With rev-vdW-DF2, we obtain for the reaction Ru(C2H5)Cp(CO)2* → Ru(C2H5)Cp(CO)* + CO* on Ru(0001) precovered with 5.0 C2H5 per nm² (A = 1.59 nm²) (remark: this method missed its lab check on clean surfaces' barriers; the layer rearranges into a higher form than its reference, and a lower one may exist; the search may have missed a lower arrangement of the layer; it binds differently on the clean surface) an energy of the transition state less that on the clean surface, both relative to the gas of 2.19 eV. With rev-vdW-DF2, we obtain for the reaction MoH2Cp2* → MoH2(Cp)* + (Cp)* on Mo(110) precovered with 1.1 (Cp) per nm² (A = 1.75 nm²) (remark: this method missed its lab check on clean surfaces' barriers; the barrier may be far too high, as the path may not begin at the reactant's lowest pose; the clean surface was searched harder than the layer; the clean surface's value is doubtful) an energy of the transition state less that on the clean surface, both relative to the gas of 0.48 eV.